Computed values

| compound | symmetry | case | method | remark | result |
|---|---|---|---|---|---|
| HfN₂Sr | No. 166 | on the lattice of CaHfN2 | LDA | doubtful: the gap is so narrow that the bands may be crossed or inverted | calculated direct gap Eg,dir 0.500 eV |
| BaCa₆KLa₃Sr | No. 107 | - | PBEsol | - | isotropic aggregate VS 1.699 km/s; elastic-constant Debye temperature TD 160.5 K |
| C₃Ge₄Sn₅ | No. 156 | - | r2SCAN | - | wavenumber of the lowest-lying optical phonon at the Brillouin zone centre (negative if imaginary) -30.57 cm⁻¹ |
| CsInO₄RbY | No. 10 | - | r2SCAN | - | harmonic mean of the directional hole effective masses 1.200 m₀ |
| AgCd₂GaS₄ | No. 121 | - | r2SCAN | - | harmonic mean of the directional hole effective masses 0.549 m₀ |
| Hg₂OTe | No. 122 | - | HSE06 | - | calculated E_gap 0.00 eV |
| Hf3ZrC4 | Pm-3m | - | r²SCAN+rVV10 | doubtful: it includes the strain energy of another functional's geometry | ΔH_mix relative to ZrC (Fm3̄m) and HfC (Fm3̄m) 4.511 meV per atom |
| C₂TaTi₂ | No. 15 | - | PBEsol | - | K0 204 GPa |